Computed values

Compound  Symmetry  Functional  Remark  Enthalpy of mixing ΔH_mix from the Pmmm end members Sn3HfO8 and Si3HfO8 [meV/atom]
Sn2SiHfO8  Pmmm  PBE  doubtful: it includes the strain energy of another functional's geometry  86.97